With PBEsol ΔSCF on r2SCAN+rVV10 geometries, we obtain for a surface Hf atom (bonded to 6 O; 0.8 Å below the adsorbate-free surface's top heavy atom) beside intact adsorbed pyridine on pristine monoclinic HfO₂(001) (adsorbed at an areal density of 0.95/nm²) (remark: its lab check passed, but had no case like this; the surface is metastable, as it has a lower form; its calibration, in a metal, may not carry over; a bond of the surface opens; less sure for a transition metal in a compound) an EB(Hf 4f7/2) (adsorbate-free surface E_vac = 0, calibrated to one experimental line) of 21.59 eV.